First-principles data

Crystal	System	Functional	Remark	Result
substitutional Al atom in the top layer of Cu(100)	-	rev-vdW-DF2	this method missed its lab check on pure metals	substitution energy of Al for Cu relative to bulk Al and bulk Cu -0.73 eV; E_segr from a like site at 5.4 Å depth to this site (negative if exothermic) -0.01 eV
O in place of one Si atom in the top plane of the Si-terminated C49-TiSi2(021) surface	axes a < c < b, O relaxes off the site	BEEF-vdW on rescaled rev-vdW-DF2 geometries	the same calculation in rev-vdW-DF2 missed its lab check on pure metals; the real surface would probably be partly covered by its own adatoms	E_f(O_Si) referenced to H₂O(g) − H₂(g) and solid Si -1.09 eV; E_segr from a like site at 5.4 Å depth to this site (negative if exothermic) -2.82 eV
F substituting for one Ni atom at a depth of 1.6 Å in Ni/Si-terminated NiSi(010)	shortest axis b, longest axis c, fluorine relaxes out of the lattice site	BEEF-vdW on rescaled rev-vdW-DF2 geometries	the same calculation in rev-vdW-DF2 missed its lab check on pure metals; metastable, as the impurity lies over 1 eV lower away from the site	energy to replace nickel with fluorine, using ferromagnetic solid nickel and gas-phase HF minus ½ H₂ as reservoirs 3.42 eV; E_segr from a like site at 5.0 Å depth to this site (negative if exothermic) 0.00 eV
Cl in place of one W atom 4.6 Å below the W(100) surface	-	RPBE on rescaled rev-vdW-DF2 geometries	the same calculation in rev-vdW-DF2 missed its lab check on pure metals	E_f(Cl_W) vs. HCl(g) − 0.5 H₂(g) and solid W 5.85 eV